First-principles data

| Crystal | Symmetry | Functional | net magnetization [T] | Absolute value of the spin polarization at E_F [%] | Energy gain of the FM state over the most stable alternative spin configuration [meV per magnetic atom] |
|---|---|---|---|---|---|
| FeAl | P4/mmm | r²SCAN | 0.00 | 0.0 | -179 |